According to r2SCAN, a neutral Ti vacancy defect (Vac_{Ti}) in Rh₂TiAl (I4/mmm) has a change in total supercell magnetisation on introducing a vacancy of 0.00 Bohr magnetons. At the r2SCAN level, a neutral Cd vacancy in KCdAs (P4/nmm) shows a change in total supercell magnetisation on introducing a vacancy of 0.00 Bohr magnetons. At the r²SCAN+rVV10 level, a neutral Te vacancy defect (Vac_{Te}) in KBa₄Sr₃Bi₃Te₃ (P2₁/m) shows a change in total supercell magnetisation on introducing a vacancy of 0.00 Bohr magnetons. According to PBEsol, a neutral O vacancy defect (Vac_{O}) in Cu₂WMoO₈ (P1̄) has a change in total supercell magnetisation on introducing a vacancy of 0.51 Bohr magnetons. At the r2SCAN level, a neutral Sb vacancy defect (Vac_{Sb}) in Hf₆RuSb₂ (P6̄2m) shows a change in total supercell magnetisation on introducing a vacancy of 0.00 Bohr magnetons. According to r²SCAN+rVV10, a neutral S vacancy defect (Vac_{S}) in K₃Sr₁₆Sm₅SbAsS₂₂ (Cm) (remark: 4f moments left out) has a change in total supercell magnetisation on introducing a vacancy of 0.90 Bohr magnetons. At the r²SCAN+rVV10 level, a neutral Cu vacancy defect (Vac_{Cu}) in Cu₂WTe₄ (P4̄2c) shows a change in total supercell magnetisation on introducing a vacancy of 0.00 Bohr magnetons. At the r²SCAN+rVV10 level, a neutral vanadium vacancy defect (Va_{V}) in Mn₄VS₅ (I4/m) shows a change in total supercell magnetisation on introducing a vacancy of 2.2 Bohr magnetons. At the r2SCAN level, a neutral Mg vacancy in KMgBi (P63/mmc) shows a change in total supercell magnetisation on introducing a vacancy of 1.99 Bohr magnetons. According to r2SCAN, a neutral N vacancy defect (Vac_{N}) in ordered Hf₀.₅Zr₀.₅N (P6₃/mmc) has a change in total supercell magnetisation on introducing a vacancy of 0.00 Bohr magnetons. At the r2SCAN level, a neutral O vacancy in SnNb3O6 (P63) shows a change in total supercell magnetisation on introducing a vacancy of 0.87 Bohr magnetons. According to r²SCAN+rVV10, a neutral Ag vacancy defect (Vac_{Ag}) in Cs₁₂LiAg₅BiTa₅Te₂₀Se₄ (F222) has a change in total supercell magnetisation on introducing a vacancy of 0.79 Bohr magnetons. At the r2SCAN level, a neutral O vacancy defect (Vac_{O}) in delafossite CuAlO₂ (R3̄m) shows a change in total supercell magnetisation on introducing a vacancy of 0.00 Bohr magnetons. According to r²SCAN+rVV10, a neutral Cd vacancy defect (Vac_{Cd}) in Cd₂ZnTe₂Se (Cmc2₁) has a change in total supercell magnetisation on introducing a vacancy of 0.00 Bohr magnetons. At the r2SCAN level, a neutral N vacancy defect (Vac_{N}) in Ti₂₆Ta₃Nb₃N₃₂ (R32) shows a change in total supercell magnetisation on introducing a vacancy of 0.00 Bohr magnetons. According to r2SCAN, a neutral Ni vacancy in Ti6Ni17Ge7 (I4mm) has a change in total supercell magnetisation on introducing a vacancy of 0.00 Bohr magnetons. According to r²SCANh, a neutral Se vacancy in Na3LiMo6Se8 (P-1) has a change in total supercell magnetisation on introducing a vacancy of 0.00 Bohr magnetons. At the r2SCAN level, a neutral O vacancy defect (Va_{O}) in VO₂(B) shows a change in total supercell magnetisation on introducing a vacancy of 2 Bohr magnetons. At the r²SCAN+rVV10 level, a neutral Te vacancy defect (Vac_{Te}) in Sr₂MgCdSb₂Te (R3m) shows a change in total supercell magnetisation on introducing a vacancy of 0.00 Bohr magnetons. According to r2SCAN, a neutral Ba vacancy defect (Vac_{Ba}) in BaIrSn₂Ge (I4mm) has a change in total supercell magnetisation on introducing a vacancy of 0.00 Bohr magnetons. At the r2SCAN level, a neutral Pt vacancy defect (Vac_{Pt}) in Pt₃Cd₇ (R3) shows a change in total supercell magnetisation on introducing a vacancy of 0.00 Bohr magnetons. According to r2SCAN, a neutral Y vacancy defect (Vac_{Y}) in Y₉Co₈Al₇ (Pm) has a change in total supercell magnetisation on introducing a vacancy of -0.76 Bohr magnetons. At the r2SCAN level, a neutral N vacancy defect (Vac_{N}) in InSi₂N₃ (Cmc2₁) shows a change in total supercell magnetisation on introducing a vacancy of 1 Bohr magnetons. According to r2SCAN, a neutral Bi vacancy in Bi2O2(SO4) (C2/c) has a change in total supercell magnetisation on introducing a vacancy of 1 Bohr magnetons. According to r2SCAN, a neutral N vacancy in KB4CN3 (P-6m2) has a change in total supercell magnetisation on introducing a vacancy of 1 Bohr magnetons. At the r²SCAN+rVV10 level, a neutral Se vacancy in BaLa2ZnSe5 (I4/mcm) (remark: unsure) shows a change in total supercell magnetisation on introducing a vacancy of 0.00 Bohr magnetons. According to r2SCAN, a neutral N vacancy defect (Vac_{N}) in CaZr₂₀Nb₆N₂₇ (R3̄m) has a change in total supercell magnetisation on introducing a vacancy of 0.00 Bohr magnetons. At the r2SCAN level, a neutral vanadium vacancy defect (Va_{V}) in NiV₄S₈ (C2/m) shows a change in total supercell magnetisation on introducing a vacancy of 4.95 Bohr magnetons. At the r2SCAN level, a neutral C vacancy defect (Vac_{C}) in CrAl₃C₃ (P6₃/mmc) shows a change in total supercell magnetisation on introducing a vacancy of 0.00 Bohr magnetons. According to r²SCAN+rVV10, a neutral Al vacancy defect (Vac_{Al}) in Al₃SbTe₃ (R3m) has a change in total supercell magnetisation on introducing a vacancy of 0.00 Bohr magnetons. At the r²SCAN+rVV10 level, a neutral I vacancy defect (Vac_{I}) in Ca₃BiI₃ (Pm3̄m) shows a change in total supercell magnetisation on introducing a vacancy of 1 Bohr magnetons. According to r²SCAN+U, a neutral O vacancy defect (Vac_{O}) in Ba₂ZnNiO₅ (Amm2) has a change in total supercell magnetisation on introducing a vacancy of 0.00 Bohr magnetons.